Q: What does the study of a defect (r2SCAN, against HSE06's band edges, with one trapped carrier's self-interaction removed) give for interstitial Mg in LaY3O6 in Ia-3?
A: The defect's formation energy in mid-gap, under the growth that favours it is -1.27 eV and the interstitial's formation energy in mid-gap, from its element is -1.34 eV.

Q: What does the study of a defect (r2SCAN, against HSE06's band edges, with one trapped carrier's self-interaction removed) give for Cu on Zn's site in Zn3BeS4 in R3m?
A: The defect's formation energy in mid-gap, under the growth that favours it is -0.26 eV.